First-principles data

Compound & Symmetry & Case & Method & Remark & Result \\
\hline
KO3Br & R3m & shear strain of +4.5% between the [0001] and [11-20] directions & PBEsol & - & hole mass (harmonic mean over directions) 1.373 m_e; energy relative to the unstrained cell 1.751 meV/atom; shear stress 0.720 GPa \\
PtSe2 & - & atomically thin sheet, uniaxially strained in-plane by +1%, normal to a shortest lattice vector, remaining dimensions unchanged & GFN1-xTB (tight binding) & - & hole mass (harmonic mean over directions) 2.075 m_e; energy relative to the unstrained cell 0.652 meV/atom; uniaxial stress, positive in tension 0.524 N/m \\
Ag2Al3 & P-3m1 & -4.5% uniaxial strain along [0001] & EAM (force field) & - & volume 19 Å³/atom \\
Na3VO4 & I-42m & - & GW (G₀W₀@PBE) & - & theoretical band gap 6.2 eV \\
Cu3PAs & P-6m2 & under 4 GPa pressure & PBEsol & - & volume 16 Å³/atom \\
Sr2TiMnO6 & P4/mmm & +2.4% axial strain in the [110] direction & PBE & not the ground state & largest spin moment on one atom 2.579 μB \\
HfSnO4 & R-3m & at 8 GPa & SevenNet-l3i5 (machine-learned potential) & - & volume 11 Å³/atom \\
PtPdGa2 & P4/mmm & - & PBEsol & doubtful & lattice constant c 6.125 Å \\